- gaseous AlCl(SH)⁻, singlet, anion of: chloro(sulfanyl)aluminium: ωB97X-D3(BJ) zero-point energy 0.282 eV
- O-covered TiN(111) (1 ML O in the sites the next N layer would occupy), 1/3 of the O carrying H, reaction O-H* + TiCl4 → O-TiCl3* + HCl, 0.93 nm² periodic slab, gas held at 10 Pa: transition-state theory on optB88-vdW//r2SCAN+rVV10 (remark: not checked against measurements; a structure isn't fully relaxed) Arrhenius activation energy of desorption of the gaseous product (250 °C) 0.16 eV, log10 of the rate constant of desorption of the gaseous product in s⁻¹ (250 °C) 12.2
- gas-phase dissociative electron attachment e⁻ + disilazane → SiH3NH⁻ + SiH3: CCSD(T)//ωB97X-D3(BJ) (remark: not checked against measurements) thermochemical threshold energy at 0 K 2.60 eV
- wurtzite AlN co-doped with Mg (16.7% of cation sites) and Zr (16.7% of cation sites), (0001) epitaxial film, -3% biaxial strain, alloy modeled by one Al32Mg8Zr8N48 SQS: r2SCAN+rVV10 effective coordination number of N 3.8, mean bond length of N 1.920 Å
- free-standing (101) slab of polar orthorhombic (Pca21) HfO2 with 16 cation layers, without surface passivation, polar axis along [001], surfaces designated by the film's polarization as cut: PBEsol on r2SCAN+rVV10 geometries (remark: not checked against measurements) energy of the crystal that it was cut from relative to the bulk monoclinic (P21/c) phase 60.0 meV per cation
- gas-phase reaction As(OEt)3 + H2O → As(OH)(OEt)2 + EtOH: CCSD(T)//ωB97M-V (remark: not checked against measurements; the barrier from the reactants' complex may be much higher) activation enthalpy at 298 K (one step, from separated reactants) 103.3 kJ/mol
- Sn on Ga's site with added H near the interface of amorphous Al2O3 on amorphous InGa3Zn2O8, 2.2 Å into the amorphous InGa3Zn2O8 from interface 1: r²SCAN (remark: one site in one model; not checked against measurements) passivation reaction energy (negative if exothermic) exchanging atoms with H2 molecules (Fermi level at mid-gap of amorphous InGa3Zn2O8) -1.25 eV
- reaction H2O + Ge(OH)(GeH3)2(SiH3) → GeH4 + Ge(OH)2(GeH3)(SiH3) in aqueous solution, undissociated species, c = 1 mol/L, pure H2O as implicit solvent only: r2SCAN-D4/SMD//B3LYP-D4 (remark: checked against only a few measurements) Gibbs energy of reaction at 25 °C -10.1 kJ/mol
- reaction GeH3Br(g) + e⁻ → GeH3⁻(g) + Br(g): ωB97M-V//ωB97X-D3(BJ) (remark: not checked against measurements) thermochemical threshold energy at 0 K 1.79 eV
- gaseous tetrafluorooxotungsten (WOF4), W atom (bonded to O and 4 F), isolated molecule: HSE06 ΔSCF on r2SCAN+rVV10 geometries (remark: its lab check passed, but lacked some of these elements; its calibration, in a metal, may not carry over; functionals disagree widely; less sure for a transition metal in a compound) core-level W 4f7/2 binding energy (from the vacuum level, calibrated to one measured line) 45.36 eV
- interfacial Al in the Mo(110)/Ti-TiN(111) coincidence interface (Ti-terminated TiN), A = 0.98 nm² per solute, coincidence lattice of 14:13 surface meshes, azimuthal rotation 0.8°, TiN strained by 0.2% and -2.7%: RPBE (remark: not checked against measurements; an idealized interface, with no sites tried inside the TiN) segregation energy from a substitutional site in bulk Mo (negative if bound) (most stable site) -0.12 eV
- saddle point for O migration into the Ir(111) surface, 3 O adatoms per cell (5.2 per nm²), the least tightly bound one between its lowest-energy adsorbed and absorbed (up to 2.15 Å deep) states, the rest staying on the surface: rev-vdW-DF2 height of O above the clean surface's top atoms -0.27 Å, distance from O to the nearest Ir 1.95 Å, distance from O to the nearest other O of the layer 2.55 Å, Bader charge of O -0.86 e
- gaseous TiCp(NH2), name: amido(cyclopentadienyl)titanium: B2GP-PLYP-D3(BJ)//ωB97X-D3(BJ) (remark: not checked against measurements; a ground state's spin is unsure; more diffuse functions might bind the anion more; the ion is at best metastable) adiabatic electron affinity -0.11 eV, anion vertical detachment energy 0.01 eV
- hexagonal GaN, Fe at the Ga position (Fe_Ga), charge -1, spin 2, about Cs symmetry, nucleus: Ga with 4 N at 1.92 to 1.96 Å, 3.15 Å from the atom with the most spin: r2SCAN on HSE06 geometries quadrupole coupling eQVzz/h of ⁶⁹Ga -9.43 MHz, net spin on the atom (in its Voronoi cell) 0.008 electrons
- loss of F⁺ from gas-phase SOF4⁺ leaving neutral SOF3: ωB97M-V//ωB97X-D3(BJ) (remark: not checked against measurements) dissociation energy at 0 K 8.95 eV
- h-BN, H–vacancy defect pair (H_i–V_N), at the measured lattice, charge -1, spin 1/2, about Cs symmetry, nucleus: B with 3 N at 1.44 to 1.47 Å, 2.67 Å from the atom with the most spin, mean of 2 alike: HSE (remark: in a test radical the isotropic part was over 25% off the all-electron value) isotropic ¹¹B hyperfine coupling a 1.74 MHz, axial ¹¹B hyperfine coupling b (A∥ = a + 2b) 0.84 MHz